Simulation summary

Crystal, Space group, Theory, Result
GeSiB5, Cm, r²SCAN+rVV10, ρ 3.42 g cm⁻³; formation energy ΔE_cp relative to the most competing phases 32 meV per atom; E_coh per atom 5.77 eV atom⁻¹
SrMo2O7, P21/c, DFT (r2SCAN), ρ 3.14 g cm⁻³; formation energy ΔE_cp relative to the most competing phases 74 meV per atom; E_coh per atom 5.71 eV atom⁻¹
HfBeB, P6̄m2, DFT (r2SCAN), ρ 9.76 g cm⁻³; formation energy ΔE_cp relative to the most competing phases 8 meV per atom; E_coh per atom 6.11 eV atom⁻¹; density of states at the Fermi energy 0.30 per eV per atom
Zn4SbTe2I, I-42m, DFT (r2SCAN), ρ 5.35 g cm⁻³; formation energy ΔE_cp relative to the most competing phases 13 meV per atom; E_coh per atom 2.19 eV atom⁻¹